First-principles data

According to HSE06 hybrid DFT, In₃Ga₃NPSb₄ (Pmm2) (remark: doubtful: the cell and its end members may not have kept one structure) has an E_mix (ref. In₆NPSb₄ and Ga₆NPSb₄, both Pmm2) of 37.29 meV per atom.

According to r2SCAN meta-GGA, In4Ga2NPSb4 (Pmm2) (remark: doubtful: the cell and its end members may not have kept one structure) has an E_mix (ref. In₆NPSb₄ and Ga₆NPSb₄, both Pmm2) of 57.12 meV per atom.